First-principles data

PBEsol run on K2Li2SeTe [P4mm], +2.4% uniaxial strain along [110], other dimensions held finished: low-frequency dielectric constant = 9.2
PBEsol run on Hf1 S2 [P2_1/c, no. 14] (remark: doubtful) finished: low-frequency dielectric constant = 22.3 [experiment: Hf1 S2 (CdI2 type, P-3m1): static permittivity = 23.1 (in the basal plane, 298 K, from oscillator fit to reflectance, infrared reflectance)]